Calculated properties

hexagonal Ga2S3, S-site I (IS) (site 3 of 3), 1 out of 18 by HSE (remark: doubtful: it includes the strain energy of another functional's geometry) => ΔE_sub 1.97 eV
tetragonal Cs2ScCl5 (P4/mmm), Cl-site Se (SeCl) (6-fold site), 1 out of 20 by HSE (remark: doubtful: it includes the strain energy of another functional's geometry) => ΔE_sub 3.01 eV